* an O vacancy near the interface of amorphous La2O3 on amorphous SiO2, 4.1 Å into the amorphous La2O3 from interface 1, at a site bonded to 4 La, Fermi level at the VBM of amorphous La2O3, against O2 molecules: HSE06 (remark: one site in one model; a lower electronic state wasn't relaxed; not converged with the cell's size; not checked against measurements) formation energy (charge 0) 6.06 eV
* homoepitaxial Ir adatom on Ir(100): r2SCAN+rVV10//rev-vdW-DF2 (remark: the same calculation in rev-vdW-DF2 missed its lab check) formation energy (against Ir(s)) 0.91 eV
* chlorine interstitial defect in amorphous In-Ga-Zn oxide of metal composition In:Ga:Zn = 3:2:1, at a site where it is a chloride anion at net charge -1, Cl bound to In neighbors at 2.60 and 2.85 Å, electron chemical potential at the CBM, μ_Cl = ½μ(Cl2): HSE06 (remark: a learned potential made the glass; not checked against measurements; one site in one model; includes a lasting rearrangement of the glass) formation energy (charge -1) -0.44 eV
* vacancy on the Ga site near the interface of HfO2 and GaN (0001), 4.2 Å into the GaN from interface 2, the N face, (000-1), of GaN against HfO2, at a site bonded to 4 N, Fermi level at the VBM of GaN, against α-Ga: r2SCAN (remark: one site in one model; the defect moves or rebonds away from this site; includes a wider rearrangement of the stack; not checked against measurements) formation energy (charge +3) 5.38 eV
* CH2CH2OH adsorbed on Ru(0001) precovered with 1.3 dmpd per nm², 1.59 nm² cell, dmpd: 2,4-dimethylpentadienyl: r2SCAN+rVV10//rev-vdW-DF2 (remark: the same calculation in rev-vdW-DF2 missed its lab check on clean surfaces) formation energy (against CH4(g), H2O(g) and H2(g)) 1.41 eV
* Al(CH3)3Cl adsorbed on Al-terminated D023-ZrAl3(110): optB88-vdW//rev-vdW-DF2 (remark: the same calculation in rev-vdW-DF2 missed its lab check) formation energy (against Al(s), CH4(g), HCl(g) and H2(g)) -0.69 eV
* H interstitial near the Ge(001) interface with HfO2, 1.2 Å into the Ge from interface 2, the lower (001) face of Ge against HfO2, bonded to 1 O at charge +1, bonded to 1 O at charge -1, Fermi level at the VBM of Ge, against H2 molecules: r2SCAN (remark: one site in one model; its depth differs with its charge; not checked against measurements) formation energy (charge +1) 0.03 eV
* SiHCl2 adsorbed on Co/Si-terminated CoSi(100) precovered with 1.9 (EtCp) per nm², 1.56 nm² cell: RPBE//rev-vdW-DF2 (remark: the same calculation in rev-vdW-DF2 missed its lab check on clean surfaces) formation energy (against HCl(g), SiH4(g) and H2(g)) -1.91 eV
* Si on C's site near the interface of nitrided SiO2 on the polar faces of 4H-SiC, 3.1 Å into the 4H-SiC from interface 2, the C face, (000-1), of 4H-SiC against nitrided SiO2, at a site bonded to 4 Si, Fermi level at the VBM of 4H-SiC, against Si and graphite: HISS (remark: one site in one model; not checked against measurements) formation energy (charge 0) 3.48 eV, formation energy (charge -1) 7.02 eV, formation energy (charge -2) 9.81 eV
* N_O defect near the interface between amorphous Al2O3 and the amorphous InGa3Zn2O8 beneath it, 2.5 Å into the amorphous InGa3Zn2O8 from interface 1, at a site bonded to 2 Ga + 2 Zn, Fermi level at the VBM of amorphous InGa3Zn2O8, against N2 molecules and O2 molecules: r2SCAN (remark: one site in one model; includes a wider rearrangement of the stack; not converged with the cell's size; an unsure charge correction; not checked against measurements) formation energy (charge +5) -2.22 eV, formation energy (charge +4) -0.11 eV, formation energy (charge +3) 1.03 eV, formation energy (charge +2) 2.14 eV
* CH2C(CH)NH adsorbate on Al/Cu-terminated θ-phase CuAl2(101): rev-vdW-DF2 (remark: this method missed its lab check; a pose that displaces a surface atom is lower) formation energy (against CH4(g), NH3(g) and H2(g)) 3.35 eV
* SiH2CH3 adsorbate on CoSi2(111) (Si termination) precovered with diisopropylacetamidinate at 1.3 nm⁻², 1.49 nm² cell, iPr-amd: N,N'-diisopropylacetamidinate: RPBE//rev-vdW-DF2 (remark: the same calculation in rev-vdW-DF2 missed its lab check on clean surfaces) formation energy (against CH4(g), SiH4(g) and H2(g)) 0.95 eV
* atomic H adsorbed on Al/Ru-terminated RuAl(110): r2SCAN+rVV10//rev-vdW-DF2 (remark: the same calculation in rev-vdW-DF2 missed its lab check; the slab's lower magnetic state isn't used) formation energy (against H2(g)) -0.80 eV
* O at an interstitial site in amorphous Ga-Zn oxide (Ga:Zn = 1:1 at. ratio), mean over sites, EF = E_CBM, vs. ½O2: HISS (remark: a learned potential made the glass; not checked against measurements, and a related check on crystals missed) formation energy (charge 0) 0.93 eV, formation energy (charge -2) -2.73 eV
* near-interface indium vacancy at the Al2O3/In0.5Ga0.5As(001) interface with cation termination, 0.3 Å into the In0.5Ga0.5As from interface 2, the lower cation-terminated (001) face of In0.5Ga0.5As against Al2O3, at a site bonded to 2 As + 3 O, Fermi level at the VBM of In0.5Ga0.5As, against tetragonal In: r2SCAN (remark: one site in one model; includes a wider rearrangement of the stack; not converged with the cell's size; not checked against measurements) formation energy (charge -1) 3.00 eV
* acac adsorbed on Al-terminated NiAl(100), acac: acetylacetonate: rev-vdW-DF2 (remark: this method missed its lab check) formation energy (against CH4(g), H2O(g) and H2(g)) 1.73 eV
* CHOH adsorbed on Mo(321) already carrying 3.0 (CH3)3CN adsorbates per square nanometre, cell cross-section 1.67 nm^2: r2SCAN+rVV10//rev-vdW-DF2 (remark: the same calculation in rev-vdW-DF2 missed its lab check on clean surfaces; the layer rearranges into a lower form than its reference; the search may have missed a lower arrangement of the layer) formation energy (against CH4(g), H2O(g) and H2(g)) 1.21 eV
* HCOO on Rh(100): RPBE//rev-vdW-DF2 (remark: the same calculation in rev-vdW-DF2 missed its lab check) formation energy (against H2O(g), CH4(g) and H2(g)) 1.84 eV
* interstitial-type H defect near the boundary of non-crystalline ZrO2 on non-crystalline Al2O3, d = 0.3 Å from interface 2 into a-Al2O3, bonding: 1 O (q = +1), 2 Zr (q = -1), EF = VBM of a-ZrO2, reference: molecular H2: HSE06 (remark: one site in one model; not checked against measurements) formation energy (charge -1) 4.16 eV
* an interstitial O2 molecule in amorphous In-Ga-Zn oxide (In:Ga:Zn = 2:1:3), at a site beside a void where it rests at charge 0 as a triplet O2 molecule, with O bonded to Zn at 2.28 Å, and O bonded to Zn at 2.19 Å, Fermi level at the conduction band minimum, against O2 gas: HSE06 (remark: a learned potential made the glass; not checked against measurements, and a related check on crystals missed; without dispersion; one site in one model) formation energy (charge -1) 0.43 eV, formation energy (charge -2) -0.06 eV
* interstitial H near the interface of ZrO2/SiO2 on Si(001), 0.7 Å into the amorphous SiO2 from interface 2, the first interface of SiO2 with ZrO2, bonded to 1 O at charge +1, bonded to 1 Si at charge -1, Fermi level at the VBM of Si, against H2 molecules: r2SCAN (remark: one site in one model; not checked against measurements) formation energy (charge +1) -0.16 eV
* NH2NH on Pt(111): rev-vdW-DF2 (remark: this method missed its lab check) formation energy (against NH3(g) and H2(g)) 0.79 eV
* SiH3SiH2SiH2 adsorbed on Ni/Si-terminated NiSi(111) precovered with 8.6 CO per nm², 1.16 nm² cell: RPBE//rev-vdW-DF2 (remark: the same calculation in rev-vdW-DF2 missed its lab check on clean surfaces; the surface itself rearranges; the layer rearranges into a higher form than its reference, and a lower one may exist) formation energy (against SiH4(g) and H2(g)) 0.57 eV, change in adsorption energy from the clean surface (positive if weaker) 0.68 eV
* interstitial-type N defect near the boundary of non-crystalline HfO2 on non-crystalline In3GaZn2O8, 0.6 Å into the amorphous In3GaZn2O8 from interface 2, bonded to 2 O at charge +3, bonded to 2 Hf + 1 In + 1 O at charge -1, Fermi level at the VBM of amorphous In3GaZn2O8, against N2 molecules: r2SCAN (remark: one site in one model; includes a wider rearrangement of the stack; not checked against measurements) formation energy (charge 0) 3.40 eV, formation energy (charge -1) 5.07 eV